Calculated properties

Ruddlesden–Popper Sr3V2O7 (space group I4/mmm); PBE; net spin moment: 0.00 μB/atom
AgAuKP3 (space group Cc); r²SCAN+rVV10; net spin moment: 0.00 μB/atom